DFT results

Calculations on a Zn atom (neighbours O at 1.91, 2.00 and 2.14 Å; H at 1.81 Å; nearest metal Ga at 2.83 Å; 1.81 Å from the defect) at an O vacancy holding one H (charge +1; as H on metal; the missing O was bonded to 1 In, 1 Ga and 1 Zn; nearest metals Zn at 1.9 Å, In at 2.2 Å, Zn at 2.7 Å, Ga at 2.9 Å and In at 3.2 Å) in InGaZnO<sub>4</sub> (amorphous, low density, 5.24 g/cm³) with DFT (r2SCAN) (remark: not checked against measurements; a learned potential made the glass; without the cell's charged background, about 0.2 eV higher per unit of positive charge; with the core hole its sign may differ) yield an initial-state Zn 1s core-level shift (CLS) from the mean Zn binding energy in the defect-free film of 1.09 eV and an initial-state zinc 1s core-electron binding energy minus that of the same atom without the defect of 0.58 eV.
Calculations on a Zn atom (bonded to 5 O; 2.88 Å from the defect) at interstitial H (charge -1; as H on metal; nearest metals Zn at 1.7 Å, Zn at 1.8 Å, Zn at 2.2 Å, Zn at 2.7 Å and Zn at 2.9 Å) in amorphous In-Ga-Zn oxide (In:Ga:Zn = 1:1:4) with DFT (r2SCAN) (remark: not checked against measurements; a learned potential made the glass; usually not the lowest form at this charge; without the cell's charged background, about 0.2 eV higher per unit of positive charge; with the core hole its sign may differ) yield an initial-state Zn 1s core-level shift (CLS) from the mean Zn binding energy in the defect-free film of -0.13 eV and an initial-state zinc 1s core-electron binding energy minus that of the same atom without the defect of -0.14 eV.
With DFT (r2SCAN), we obtain for a Zn atom (bonded to 4 O; 3.98 Å from the defect) at an O vacancy holding two H (charge +2; as one H on metal and a hydroxyl; the missing O was bonded to 2 In and 2 Zn; nearest metals Zn at 2.0 Å, In at 2.1 Å, In at 2.6 Å, Zn at 3.0 Å and Zn at 3.0 Å) in In-Zn-O in the amorphous phase (In:Zn at. ratio 1:2) (remark: not checked against measurements; a learned potential made the glass; without the cell's charged background, about 0.2 eV higher per unit of positive charge; with the core hole its sign may differ) an initial-state Zn 1s core-level shift (CLS) from the mean Zn binding energy in the defect-free film of 0.03 eV and an initial-state zinc 1s core-electron binding energy minus that of the same atom without the defect of 0.03 eV.
Calculations on a Zn atom (bonded to 4 O; 2.99 Å from the defect) at an O vacancy (charge +2; the missing O was bonded to 2 In and 2 Zn; nearest metals Zn at 1.8 Å, Zn at 2.4 Å, In at 2.6 Å, Zn at 2.6 Å and In at 2.7 Å) in In-Zn-O in the amorphous phase (In:Zn at. ratio 1:3) with DFT (r2SCAN) (remark: not checked against measurements; a learned potential made the glass; without the cell's charged background, about 0.2 eV higher per unit of positive charge; with the core hole its sign may differ) yield an initial-state Zn 1s core-level shift (CLS) from the mean Zn binding energy in the defect-free film of 0.09 eV and an initial-state zinc 1s core-electron binding energy minus that of the same atom without the defect of -0.06 eV.